Simulation summary

Formula, System, Method, Remark, Energy of the equally strained parent crystal relative to the unstrained bulk monoclinic (P21/c) phase [meV per cation]
a free-standing (100) film of 6 cation layers cut from polar orthorhombic (Pca21) HfO2, "polar axis c, at +1.5% biaxial strain, bare", r²SCAN+rVV10, not checked against measurements, 66.2
T-phase (P42/nmc) Hf0.5Zr0.5O2 (112) film with 8 layers of metal ions and vacuum on both sides, "orientation given for a 3.6 Å × 3.6 Å × 5.2 Å cell, alternating hafnium and zirconium planes, biaxial strain ε = -3%, bare surfaces", one-shot HSE06 on r²SCAN+rVV10 orbitals and geometries, not checked against measurements, 184.3
T-phase (P42/nmc) ZrO2 (100) film with 8 layers of metal ions and vacuum on both sides, "+3% biaxially strained bare slab, indexed to a 3.6 × 3.6 × 5.2 Å cell", r²SCAN+rVV10, not checked against measurements, 110.8